Calculated properties

Compound & Symmetry & System & Theory & Remark & Result \\
\hline
LuScTa2O8 & Cm, monoclinic & -3% strain along [100], no Poisson relaxation & PW91 & - & electron effective mass m* 0.92 mₑ \\
ordered MoGe0.5Sn0.5 & P-6m2, hexagonal & at 4 GPa & PBE & doubtful & D(EF) 0.627 states/eV per atom; Fermi velocity averaged over the Fermi surface 2.803 10⁵ m/s \\
AlBNP & P3m1, trigonal & in the GaBNP lattice & PBE & - & average nearest-neighbor distance ⟨dNN⟩ 1.793 Å; mean distance between the aluminum site and the 3 closest atoms 1.937 Å \\
NaLi2CuHfSe4 & P-42m, tetragonal & - & rVV10 & doubtful & hole eff. mass (directional harmonic avg.) 1.712 mₑ \\